Computed values

PbAl2HfO6 (P4/mmm), at 6 GPa by GGA-PBEsol => hole effective mass m_h* harmonically averaged over directions 0.449 m0
t-ZrO2 by r²SCAN (remark: doubtful) => hole effective mass m_h* harmonically averaged over directions 1.509 m0
Mg3SSe2 (P3m1) by GGA-PBE => hole effective mass m_h* harmonically averaged over directions 0.593 m0, Voigt–Reuss–Hill shear modulus 17.34 GPa, polycrystalline Young's modulus (Hill) 46.48 GPa, elastic stiffness c11 77.01 GPa, elastic stiffness c12 36.41 GPa
SnMgO2 (Pm) by rev-vdW-DF2 => hole effective mass m_h* harmonically averaged over directions 0.835 m0
Al4TeSeS2 (P3m1) by rVV10 => hole effective mass m_h* harmonically averaged over directions 0.313 m0, Voigt–Reuss–Hill shear modulus 17.70 GPa, polycrystalline Young's modulus (Hill) 44.81 GPa, elastic stiffness c11 90.76 GPa, elastic stiffness c12 25.73 GPa
CuSO3 (P21/m) by PBE+D3(BJ) (remark: doubtful) => hole effective mass m_h* harmonically averaged over directions 0.748 m0
GaCsSeTe (Fmmm) by RPBE => hole effective mass m_h* harmonically averaged over directions 0.568 m0
Mg4Zn3O7 (Imm2), +3% biaxial strain in the (010) plane by GGA-PBE (remark: doubtful) => hole effective mass m_h* harmonically averaged over directions 2.442 m0
AlRbSiO4 (P63), keeping the KAlSiO4 lattice by r²SCAN => hole effective mass m_h* harmonically averaged over directions 1.997 m0
AlGa3O6 (Cm), uniaxially strained by +1.5% along [001], zero transverse strain by GGA-PBEsol => hole effective mass m_h* harmonically averaged over directions 3.464 m0
Ge2Si (P3m1) by GFN1-xTB (tight binding) (remark: doubtful: the gap is so narrow that the bands may be inverted) => hole effective mass m_h* harmonically averaged over directions 0.108 m0
InGaAl2O6 (Cm), +3% biaxial strain in the (010) plane by GGA-PBEsol (remark: doubtful) => hole effective mass m_h* harmonically averaged over directions 2.829 m0